crystal	space group	case	method	remark	IP [eV]	lab value
sodium thioarsenate (Na$_{3}$AsS$_{4}$)	P$\bar{4}$2$_{1}$c, tetragonal	(001) face, film thickness 7.2 Å	DFT (PBEsol)	-	6.2	-
SnGeSe$_{4}$	-	sheet	HSE06@PBE	-	6.2	-
alpha-cristobalite SiO2	P41212	(001) surface, 7.1 Å film	HSEsol	-	9.4	SiO2 (amorphous): ionisation energy = 9.4 eV
thallium fluoride (TlF)	-	sheet	DFT (PBE)	-	5.7	-
Li$_{5}$NaP$_{2}$ (11$\bar{2}$0) surface	P3m1, trigonal	film thickness 6.5 Å	HSE06 hybrid DFT	-	3.8	-
hafnium disulfide (HfS$_{2}$)	P6$_{3}$/mmc, hexagonal	sheet, 4-layer-thick film	DFT (PBEsol)	-	6.5	-
CuLuNI (11$\bar{2}$0) surface	P3m1, trigonal	film thickness 5.6 Å	DFT (PBEsol)	-	3.8	-
Ga$_{2}$TeSe	P3m1, trigonal	sheet, 4-layer-thick film	r²SCAN+D3(BJ)	doubtful	4.3	-